Simulation summary

| crystal | case | functional | remark | result |
|---|---|---|---|---|
| thermally activated (plasma-free) ALD of CoSi$_2$ on CoSi$_2$(111) with Si termination, exposures in the order Co(CO)$_3$(NO), SiCl$_4$, H$_2$ | doses: 10 Pa for 2 s then 100 Pa for 10 s then 100 Pa for 10 s, with 5 s purges | a mean-field microkinetic model on optB88-vdW//rev-vdW-DF2 (worse than guessing on published processes) | this model missed its lab check; the model has no sink for the precursor's carbon, so any that stays limits growth; saturation is unsure, as dense layers rebuild the surface; no growth of CoSi2, with solid Si3N4 favoured; that may be false, as this functional puts deposition too far uphill | net Co growth per cycle (200 °C) 0.0071 atoms/nm² |
| thermal ALD of CoSi on Co/Si-terminated CoSi(100) from Co(iPr-amd)2, then Si$_3$H$_8$ | doses: 10 Pa for 2 s then 100 Pa for 10 s, with 5 s purges, iPr-amd: N,N'-diisopropylacetamidinate | a mean-field microkinetic model on rev-vdW-DF2 (worse than guessing on published processes) | this model missed its lab check; growth from the precursor alone may be false; the precursor already loosens a ligand as it lands; the model has no sink for the precursor's carbon, so any that stays limits growth; no growth of CoSi, with solid Si3N4 favoured; that may be false, as this functional puts deposition too far uphill; not yet steady | net Co growth per cycle (100 °C) 0.017 atoms/nm²; net Si growth per cycle (100 °C) 0.034 atoms/nm² |